DFT results

At the DFT (LDA) level, Nb3VW2 (space group P3m1) (remark: doubtful: it includes the strain energy of another functional's geometry) shows an enthalpy of mixing ΔH_mix from the P-3m1 end members V2W and Nb2W of 28.52 meV atom⁻¹.
At the RPA@r2SCAN level, NbVW (space group P-3m1) shows an enthalpy of mixing ΔH_mix from the P-3m1 end members V2W and Nb2W of 21.29 meV atom⁻¹.